Formula  System  Method  Vacuum work function [eV]
intermetallic GaAl2  (001) surface slab, roughly 9 Å in thickness, corresponding to a {111} face of the cubic parent  GGA-PBE  3.97